Simulation summary

When C on Si's site next to a vacancy of Si in diamond cubic Si in Fd-3m (charge +1, spin 1/2, about C3v symmetry, nucleus: Si with 3 Si at 2.34 to 2.37 Å, 4.34 Å from the atom with the most spin, mean of 3 alike) is calculated with DFT-HSE06 (remark: sensitive to the k-mesh; rough, as it's sensitive to the k-mesh; the isotropic part lacks core polarization), the weakest principal silicon-29 hyperfine coupling is -2.64 MHz, the ²⁹Si hyperfine parameter A$_2$ (principal values ordered by magnitude) is -3.03 MHz and the ²⁹Si principal hyperfine coupling constant of largest magnitude is -6.56 MHz. When CH$_2$C(O)CHCC* → CCCHCO* + CH$_2$* on Ru(10$\bar{1}$1) is calculated with rev-vdW-DF2, the breaking C–C bond length in the transition state is 2.00 Å, the abs(ν$_{imag}$) at the TS, rigid slab is 386 cm⁻¹, the net QTAIM charge on the adsorbate in the transition state is -1.45 e and the ZPE correction to the forward barrier is -0.13 eV. We ran DFT-r2SCAN on vacancy-compensated Sc-doped Hf$_{0.5}$Zr$_{0.5}$O$_2$ (monoclinic, P21/c) with 6.25% Sc on cation sites and 1.56% vacancies on O sites (Hf$_{15}$Zr$_{15}$Sc$_2$O$_{63}$ SQS supercell, one configuration, matched to the polar phase's (001) plane at +1% biaxial strain, own lowest-energy orientation) (remark: not checked against measurements) and found that its total energy relative to the ferroelectric orthorhombic (Pca2_1) film is -49.6 meV per formula unit. We ran DFT (LDA) on AlN (wurtzite), Ca content 4.17% and Ta content 2.08% of cation sites (zero stress, one Al$_{45}$Ca$_2$TaN$_{48}$ SQS supercell, coherent switching path through the planar layered-hexagonal structure) (remark: not checked against measurements) and found that its ferroelectric switching barrier is 168.5 meV per formula unit, its energy offset of the reversed-polarization state from the starting state, without dopant migration is 1.9 meV per formula unit and its P$_s$ = ΔP/2 along the c axis is 131.8 μC cm⁻². We ran ωB97M-V/SMD//B3LYP-D4 on the first transition state in the aqueous cleavage of the Si-N bond of Si(OH)-NH at a corner of the cage Si4(NH)6, whose other corners bear H (a cluster model of silicon nitride) by HF (3 further explicit waters, etchant at 1 mol/L, associative path; at this point: Si-F forms) and found that its Si-N Wiberg bond order (bond to the leaving group) is 0.53, its intrinsic atomic orbital (IAO) charge on the Si center is 1.78 e, its IAO charge on the leaving N is -0.95 e and its WBI of the forming Si–F bond is 0.13. When the gas-phase ion-pair formation e⁻ + TeOCl2 → TeOCl⁺ + Cl⁻ + e⁻ is calculated with r2SCAN-D4//ωB97X-D3(BJ) (remark: not checked against measurements), the reaction threshold energy from thermochemistry at 0 K is 8.27 eV. We ran optB88-vdW on rev-vdW-DF2 geometries on an ordered monolayer of the phosphonic acid C18H39O3P (R-PO(OH)2 → RPO3H* + ½ H2, R = octadecyl) on pristine (110) facet of Ta (remark: this kind of calculation missed its lab check) and found that its optimal packing density among 3.72, 4.35 and 5.21 (lowest energy per molecule) is 3.72 molecules/nm². We ran DFT-r2SCAN on Si on Ga's site with added H near the interface of amorphous SiO2 on amorphous InGaZnO4 (2.5 Å into the amorphous InGaZnO4 from interface 1) (remark: one site in one model; shallow levels aren't counted) and found that its thermodynamically stable charge state for all Fermi levels in the gap of amorphous InGaZnO$_4$ is 2 e. When a stack of α-In2Se3-type In2S3 (fourfold side up), α-In2Se3-type In2S3 (fourfold side down) and α-In2Se3-type In2S3 (fourfold side up) (bottom to top) in AcBbA BcCaB CbAaC stacking (stacking sequence read from the bottom up, capital letters denote anions) is calculated with rev-vdW-DF2 (remark: not checked against measurements), the VBM energy with the top-side vacuum level set to zero is -5.638 eV and the conduction band minimum relative to the top vacuum level is -4.873 eV. When near-interface trivalent germanium (two Ge back bonds, one O back bond), GeO$_2$ on Ge(001) (depth in Ge = 0.8 Å, relative to interface 1) is calculated with TASK (remark: one site in one model; shallow levels aren't counted), the stable charge state at the Ge VBM is 0.00 e and the equilibrium charge state at E$_F$ = E$_C$ in Ge is -1 e. When the surface reaction SiCl$_2$OCH$_3$_ads → CH$_3$O_ads + SiCl$_2$_ads on TaSi$_2$(10$\bar{1}$2), Si termination is calculated with rev-vdW-DF2 (remark: this method missed its lab check), the forward activation barrier from the adsorbed reactant is 0.40 eV. We ran binary-encounter-Bethe (BEB) theory on Hartree-Fock orbitals with an ωB97M-V threshold on gaseous MoF5(NCO) (name: pentafluoro(isocyanato)molybdenum) (remark: not checked against measurements; Hartree-Fock's electronic state may differ from DFT's) and found that its total electron impact ionisation cross-section at 200 eV is 10.6 Å², its total electron impact ionisation cross-section at 500 eV is 7.07 Å² and its total electron impact ionisation cross-section at 1000 eV is 4.53 Å². We ran DFT-r2SCAN on a vanadium substitutional on gallium in monoclinic InGaZnO$_4$ (indium gallium zinc oxide) in No. 10 (cation-ordered structure, total magnetic moment 1 μB for q = +1 and 2 μB for q = 0) (remark: the carrier changes its orbital on the way; one charge would lose its carrier to a band; from an extrapolated curve; such barriers missed their lab check, and real ones can be far lower) and found that its classical electron-capture energy barrier from the crossing of the configuration-coordinate curves, initial charge +1 is 0.32 eV, its electron capture barrier from Marcus theory (initial charge state +1) is 0.31 eV and its Marcus hole-capture barrier, q = 0 is 0.25 eV. When a Hf atom (in C12H30HfN3; bonded to 3 N, and to 2 O of the surface) of the adsorbed product of the step O-H* + Hf(NEt2)4 → O-Hf(NEt2)3* + HNEt2 on silanol-terminated SiO$_2$ (α-cristobalite, (101) face) with 4.9 single ≡Si–OH sites per nm² (θ = 0.61 nm⁻²) is calculated with HSE06 ΔSCF on r2SCAN+rVV10 geometries (remark: not checked against measurements; the product may have lower forms; less sure for a transition metal in a compound), the core-level Hf 4f7/2 binding-energy shift (relative to Hf bonded to 4 N in gaseous Hf(NEt2)4) is 0.83 eV. We ran ωB97X-D3(BJ) on gaseous AlEtCl (name: chloro(ethyl)aluminium) and found that its distance between the central Al atom and a coordinating C atom is 1.976 Å, its Al–Cl interatomic distance is 2.122 Å and its angle C-Al-Cl is 116 degrees. We ran r2SCAN+rVV10 on iPrOH adsorbed on fluorinated monoclinic HfO2(-111), with 18.3 F per nm² (coverage 0.76 per nm², intact) (remark: the surface is metastable, as it has a lower form; a bond of the surface opens) and found that its E$_{def}$,surf is 0.72 eV, its molecular deformation energy on adsorption is 0.10 eV, its interaction energy between the deformed adsorbate and the deformed surface is -2.36 eV and its nonlocal dispersion contribution to the adsorption energy is -0.35 eV. We ran DFT-PBEsol on interstitial O in a stack of monoclinic HfO2(010) between W(110) electrodes with 5.6 more O per nm² (in the electrode, 3.5 Å from interface 1, 9.4×10¹³ cm⁻²) (remark: one site in one model) and found that its Bader partial charge of O is -1.28 e. When an ordered monolayer of the silanetriol C6H8O3Si (O-H* + R-Si(OH)3 → O-Si(OH)2R* + H2O, R = phenyl) on hydroxylated α-Al2O3(0001), with 15.3 bridging OH per nm² (5.11 molecules per nm², 2 per cell) is calculated with optB88-vdW on rev-vdW-DF2 geometries (remark: not checked against measurements; the silanes aren't cross-linked), the energy change per molecule on reaction of the gas with the uncoated surface (negative if energy is released) is 0.08 eV. We ran r2SCAN+rVV10 on the ligand transfer F* + AlCl(CH3)2 → Cl* + AlF(CH3)2, which hands Cl to a top La atom (originally bonded to 9 F) on LaF3(0001) (1.33 nm² cell) (remark: the saddle may be that of another motion) and found that its Bader charge of the reacting F atom at the transition state is -0.88 e, its Bader charge of the reacting Al atom at the transition state is 2.42 e and its Bader charge of the reacting Cl atom at the transition state is -0.76 e. We ran optB88-vdW//rev-vdW-DF2 on CHCOH adsorbed on Rh(111) (remark: the same calculation in rev-vdW-DF2 missed its lab check on binding energies) and found that its free energy of adsorption with harmonic vibrational contributions at 200 °C and 10 Pa is -2.00 eV, its free energy of adsorption with harmonic vibrational contributions at 300 °C and 10 Pa is -1.72 eV and its free energy of adsorption with harmonic vibrational contributions at 400 °C and 10 Pa is -1.45 eV. We ran PBE0-D3(BJ)//ωB97X-D3(BJ) on gaseous CuCp(C2H4) (name: (cyclopentadienyl)(ethylene)copper) (remark: not checked against measurements; the ion is at best metastable) and found that its VDE of the rearranged anion is 0.75 eV. We ran DFT (LDA) on Hf$_{0.5}$Zr$_{0.5}$O$_2$, polar orthorhombic phase (Pca21) ((111) film, equibiaxial strain -2%, one SQS realization, cell contents Hf$_{16}$Zr$_{16}$O$_{64}$) (remark: not checked against measurements) and found that its a lattice parameter is 5.150 Å, its b is 4.963 Å and its lattice parameter c is 4.982 Å. We ran DFT (LDA) on w-ZnO:Mg with Mg at 25% of cation sites, filling adjacent (0001) cation layers successively (variable-cell relaxation to zero stress, Zn$_{36}$Mg$_{12}$O$_{48}$ supercell) (remark: not checked against measurements) and found that its electromechanical coupling coefficient k_t² is 11.2 %. When the antipolar Pbca polymorph of Hf$_{0.5}$Zr$_{0.5}$O$_2$ containing 12.5% aluminum in its cation sublattice and 6.25% fluorine in its anion sublattice (zero stress, one Hf$_{14}$Zr$_{14}$Al$_4$O$_{60}$F$_4$ special quasirandom structure (SQS)) is calculated with DFT (LDA) (remark: not checked against measurements), the shortest pseudocubic lattice parameter is 4.952 Å, the length of the middle pseudocubic axis is 4.998 Å and the max(a$_{pc}$, b$_{pc}$, c$_{pc}$) is 5.157 Å.